Boltzmann equation in the hybrid HSE06 gives Ni2GeO4 (Pnma) (remark: without scattering by spins) a ratio of largest to smallest principal lattice thermal conductivity at 300 K from the phonon Boltzmann equation at the HSE06 level of 1.74, a lattice thermal conductivity along the least conductive direction at 300 K (BTE, HSE06) of 7.09 W/m-K and an average lattice thermal conductivity at 300 K (HSE06) of 9.83 W/m-K.